CuZr$_{2}$Hf in #123, (110) facet, 8.9 Å thin film | mBEEF | density of states within about 0.2 eV of the Fermi energy: 1.222 states/eV per atom